{"compound": "Rb3Y3NpSe8", "space_group": "R-3m", "method": "HSE06 hybrid DFT", "calculated minimum direct energy gap [eV]": 2.49}
{"compound": "FeCu3K2F12", "space_group": "P-1", "method": "HSE06 hybrid DFT", "calculated minimum direct energy gap [eV]": 1.23}